formula	space group	method	density [g/cm³]	energy above competing phases [meV/atom]	cohesive energy [eV/atom]	states at Fermi level [per eV per atom]
Mn2IrAl	I-4m2	r²SCAN	9.90	-28	4.87	0.42